Computed values

r²SCAN+rVV10 shifted to the HSE06 gap gives Tl3Hg2Cl7 [I4/mmm] a refractive index in the long-wavelength limit of 2.10, an ε$_{inf}$ of 4.39, a refractive index at 589 nm of 2.22, a Δn(λ → ∞) of 0.091, an optical anisotropy Δn (589 nm) of 0.131 and a direct absorption onset at α = 1 μm⁻¹ of 2.45 eV.
r²SCAN shifted to the HSE06 gap gives LiYNiGe [F$\bar{4}$3m, #216] a refractive index in the long-wavelength limit of 4.48, an ε$_{inf}$ of 20.1, a refractive index at 589 nm of 4.33, a direct absorption onset at α = 1 μm⁻¹ of 1.19 eV, a theoretical energy difference ΔE (absorption onset minus band gap) of 0.43 eV and a direct absorption onset at α = 10 μm⁻¹ of 1.22 eV.
r²SCAN shifted to the HSE06 gap gives K$_2$FeS$_2$F [P$\bar{3}$m1, #164] a refractive index in the long-wavelength limit of 2.42, an ε$_{inf}$ of 5.87, a refractive index at 589 nm of 3.91, a Δn(λ → ∞) of 0.522, an optical anisotropy Δn (589 nm) of 2.269 and a direct absorption onset at α = 1 μm⁻¹ of 2.02 eV.
r²SCAN+rVV10 shifted to the HSE06 gap predicts that Cs2LaCuCl6 [Fm-3m] has a refractive index in the long-wavelength limit of 1.76, an ε$_{inf}$ of 3.11, a refractive index at 589 nm of 1.79, an Abbe number (ν$_d$) of 35, a direct absorption onset at α = 1 μm⁻¹ of 4.47 eV and a theoretical energy difference ΔE (absorption onset minus band gap) of 0.31 eV.
r²SCAN shifted to the HSE06 gap gives Cu(BF$_4$)F [C2/c, #15] a refractive index in the long-wavelength limit of 1.39, an ε$_{inf}$ of 1.92, a refractive index at 589 nm of 1.39, a Δn(λ → ∞) of 0.083, an optical anisotropy Δn (589 nm) of 0.091 and an Abbe number (ν$_d$) of 79.
r²SCAN shifted to the HSE06 gap predicts that La2PN [P2/c] has a refractive index in the long-wavelength limit of 3.16, an ε$_{inf}$ of 10.0, a refractive index at 589 nm of 3.44, a Δn(λ → ∞) of 0.151, an optical anisotropy Δn (589 nm) of 0.585 and a direct absorption onset at α = 1 μm⁻¹ of 0.90 eV.
r²SCAN shifted to the HSE06 gap gives Hf$_2$Pd$_2$AlSb [I$\bar{4}$2d, #122] a refractive index in the long-wavelength limit of 4.23, an ε$_{inf}$ of 17.9, a refractive index at 589 nm of 4.85, a Δn(λ → ∞) of 0.036, an optical anisotropy Δn (589 nm) of 0.238 and a direct absorption onset at α = 1 μm⁻¹ of 1.00 eV.
r²SCAN shifted to the HSE06 gap gives Rb$_2$AcPuO$_6$ [Fm$\bar{3}$m, #225] a refractive index in the long-wavelength limit of 2.08, an ε$_{inf}$ of 4.32, a refractive index at 589 nm of 2.18, an Abbe number (ν$_d$) of 13, a direct absorption onset at α = 1 μm⁻¹ of 3.42 eV and a theoretical energy difference ΔE (absorption onset minus band gap) of 0.24 eV.
r²SCAN shifted to the HSE06 gap predicts that delafossite copper tantalum nitride [R$\bar{3}$m, #166] has a refractive index in the long-wavelength limit of 3.33, an ε$_{inf}$ of 11.1, a refractive index at 589 nm of 4.20, a Δn(λ → ∞) of 0.254, an optical anisotropy Δn (589 nm) of 0.641 and a direct absorption onset at α = 1 μm⁻¹ of 1.75 eV.
r²SCAN+rVV10 shifted to the HSE06 gap predicts that RbPbNbS$_4$ [P2$_1$/m, #11] has a refractive index in the long-wavelength limit of 2.42, an ε$_{inf}$ of 5.84, a refractive index at 589 nm of 2.61, a Δn(λ → ∞) of 0.183, an optical anisotropy Δn (589 nm) of 0.259 and an Abbe number (ν$_d$) of 9.0.
r²SCAN+rVV10 shifted to the HSE06 gap gives K$_2$PbCl$_4$F$_2$ [C2/m, #12] a refractive index in the long-wavelength limit of 1.74, an ε$_{inf}$ of 3.01, a refractive index at 589 nm of 1.78, a Δn(λ → ∞) of 0.146, an optical anisotropy Δn (589 nm) of 0.179 and an Abbe number (ν$_d$) of 20.
r²SCAN+rVV10 shifted to the HSE06 gap predicts that C$_5$H$_7$BrO$_2$ [P2$_1$2$_1$2$_1$, #19] has a refractive index in the long-wavelength limit of 1.67, an ε$_{inf}$ of 2.79, a refractive index at 589 nm of 1.69, a Δn(λ → ∞) of 0.068, an optical anisotropy Δn (589 nm) of 0.074 and an Abbe number (ν$_d$) of 49.
r²SCAN+rVV10 shifted to the HSE06 gap predicts that BiBr$_2$F [Immm, #71] has a refractive index in the long-wavelength limit of 2.16, an ε$_{inf}$ of 4.68, a refractive index at 589 nm of 2.28, a Δn(λ → ∞) of 0.555, an optical anisotropy Δn (589 nm) of 0.666 and an Abbe number (ν$_d$) of 13.
r²SCAN+rVV10 shifted to the HSE06 gap gives C5H4CuN3O [Pnma] a refractive index in the long-wavelength limit of 2.01, an ε$_{inf}$ of 4.04, a refractive index at 589 nm of 2.44, a Δn(λ → ∞) of 0.456, an optical anisotropy Δn (589 nm) of 0.931 and a direct absorption onset at α = 1 μm⁻¹ of 2.22 eV.
r²SCAN shifted to the HSE06 gap predicts that Ag3Cl2F [Cmc21] has a refractive index in the long-wavelength limit of 2.01, an ε$_{inf}$ of 4.04, a refractive index at 589 nm of 2.08, a Δn(λ → ∞) of 0.009, an optical anisotropy Δn (589 nm) of 0.009 and a direct absorption onset at α = 1 μm⁻¹ of 2.91 eV.
r²SCAN shifted to the HSE06 gap predicts that GeP$_7$ [P2$_1$/c, #14] has a refractive index in the long-wavelength limit of 3.39, an ε$_{inf}$ of 11.5, a refractive index at 589 nm of 4.10, a Δn(λ → ∞) of 0.095, an optical anisotropy Δn (589 nm) of 0.295 and a direct absorption onset at α = 1 μm⁻¹ of 1.67 eV.